{"compound": "bare Co(0001)", "system": "surface Co atom (bonded to 9 Co, and to Cl and Ta of the adsorbate; 0.1 Å above the adsorbate-free surface's top heavy atom) beside the adsorbed product of the step TaCl5 → TaCl4* + Cl*, coverage 1.19 per nm²", "method": "PBEsol ΔSCF on r²SCAN+rVV10 geometries", "remark": "its lab check passed, but had no case like this; the product may have lower forms; about the mean of a spin-split line", "Co 2p3/2 core-level shift with respect to the substrate line [eV]": -0.18}